First-principles data

MACE-MPA-0 (machine-learned potential) predicts that ZrNiGe2 [Pmn21] (+2% biaxial strain in the (010) plane) has an energy relative to the unstrained structure of 6.095 meV/atom and a mean in-plane stress (negative in compression) of 2.933 GPa.

SevenNet-0 (machine-learned potential) predicts that Co2P [Pnma, orthorhombic] (uniaxial strain ∥ [001]: -2.25%, transverse dimensions constant) has an energy relative to the unstrained structure of 5.452 meV/atom and a σ_uniaxial (tensile > 0) of -7.573 GPa.